Simulation summary

compound  space group  system  theory  remark  ΔE_overall per atom removed [eV]
bulk solid phase of HfF4  C2/c  etch reaction HfF4(s) + PEt3(g) → HfF4(PEt3)(g)  ωB97M-V//r2SCAN+rVV10  only r2SCAN+rVV10 has a lab check's verdict  1.76